Computed values

We ran HSE06 on InSn (space group P4/mmm) (at 2 GPa) and found that its electronic density of states near the Fermi level (within about 0.2 eV) is 0.430 states/eV per atom and its average band velocity magnitude at E_F is 12.38 10⁵ m/s.
We ran PBEsol on CsRbBi2S4 (space group C2) and found that its ΔH_f is -0.75 eV/atom.
We ran PBEsol on barium diazenide (space group I4/mmm) and found that its in-plane ρ_0 × λ (⊥ c) is 14.56 10⁻¹⁶ Ω m² and its product of resistivity and electron mean free path along the c direction is 7.034 10⁻¹⁶ Ω m².
When Y4RuNi3 (space group P4/mmm) is calculated with PBEsol, the ΔH_f is -0.35 eV/atom.
When ordered In2As0.5P0.5Bi (space group I-4) (-0.75% biaxial strain in the (001) plane) is calculated with r²SCAN, the lattice parameter along the a axis is 6.344 Å, the lattice parameter c is 12.74 Å, the theoretical density is 6.367 g/cm^3, the ⟨d_NN⟩ is 2.671 Å, the minimum distance from P to its nearest neighbors is 2.583 Å and the longest center-to-vertex distance in the P coordination polyhedron is 2.583 Å.
When magnesium silicofluoride (space group Fm-3m) is calculated with LDA, the V/N is 11.9 Å³/atom.
When LuCuSi (space group P6_3mc) (+3% biaxial strain in the (0001) plane) is calculated with PBEsol, the electronic density of states near the Fermi level (within about 0.2 eV) is 0.171 states/eV per atom, the strain energy E_s is 19.91 meV atom⁻¹ and the average of the two in-plane principal stresses (tension taken as positive) is 6.268 GPa.
When BaSrHgSb2 (space group Cmc21) is calculated with PBEsol, the ΔH_f is -0.88 eV/atom.
We ran HSE06 on Rh3Si (space group P4/mmm) (remark: doubtful; without LO-TO splitting) and found that its highest optical phonon frequency at Γ is 377 cm⁻¹.
We ran PET-MAD-S 1.6 (machine-learned potential) on In5AlAs6 (space group P3m1) (remark: without LO-TO splitting) and found that its highest optical phonon frequency at Γ is 363 cm⁻¹.
We ran PBEsol on FePt2Rh (space group I-4m2) (at 4 GPa) and found that its electronic density of states near the Fermi level (within about 0.2 eV) is 1.226 states/eV per atom, its average band velocity magnitude at E_F is 2.732 10⁵ m/s, its spin polarization P close to the Fermi level is 4.78 % and its maximum spin magnetic moment on a single atom is 3.004 μB.
When CsRbBr2 (space group R-3m) is calculated with DD-RSH-CAM, the calculated direct band gap is 7.617 eV.